First-principles data

r²SCAN+U+rVV10 run on Cs3CoBr5 (space group I4/mcm) (remark: the magnetic order is undecided) finished: magnetization M = 0.33 μB/atom
r²SCAN run on BiCoSm (space group F-43m) (remark: 4f moments left out) finished: magnetization M = 0.00 μB/atom
r²SCAN run on Be2FeBaH8 (space group R-3m) finished: magnetization M = 0.00 μB/atom
r²SCAN run on Th3Li2Sb2O4 (space group R-3m) finished: magnetization M = 0.00 μB/atom
HSE06 run on Ba2InTaO6 (barium indium tantalate) (space group Fm-3m) finished: magnetization M = 0.00 μB/atom
r²SCAN run on Mn6Ir2Au2Al (space group I4/mmm) finished: magnetization M = 0.00 μB/atom
vdW-DF3-opt2 run on CdPbSr2Cl8 (space group R-3m) finished: magnetization M = 0.00 μB/atom
HSE06 run on NaScC2O6 (space group R-3) finished: magnetization M = 0.00 μB/atom
r²SCAN run on NiCeP (space group P63/mmc) finished: magnetization M = 0.34 μB/atom
r²SCAN run on FeGe10 (space group P-3m1) finished: magnetization M = 0.00 μB/atom
r²SCAN run on AuNi4Eu (space group F-43m) finished: magnetization M = 0.76 μB/atom
r²SCAN+rVV10 run on AlKTe2 (space group I4/mcm) finished: magnetization M = 0.00 μB/atom
GGA-PBE run on TmLaO3 (space group Pnma) (remark: 4f moments left out) finished: magnetization M = 0.00 μB/atom
HSE06+D3 run on ZrO2 (space group P-3m1) finished: magnetization M = 0.00 μB/atom
r²SCAN run on KMnSb2 (space group P4/nmm) finished: magnetization M = 0.00 μB/atom
r²SCAN+D4 run on NbI2Br3 (space group C2/m) finished: magnetization M = 0.00 μB/atom